Simulation summary

Crystal; Symmetry; Case; Theory; Remark; Hole effective mass (harmonic mean over directions) [m0]
trigonal HfSiC2; P3m1, trigonal; -1.5% biaxial strain in the (11-20) plane; optB88-vdW; doubtful; 0.932